Compound & Case & Theory & min. nonbonded d(I···H), I in adsorbate, H in surface [Å] & Largest change in Hf–I bond distance upon adsorption [Å] \\
\hline
HfI4 at the mono-H-terminated Si(111) surface, one H per topmost Si & adsorbed as the whole molecule, 0.87 per square nanometre & r2SCAN+rVV10 & 3.26 & 0.001 \\